formula	space group	functional	energy offset between the first and second valence bands [eV]
Mg2Sn3O8	C2/m	r²SCAN	0.00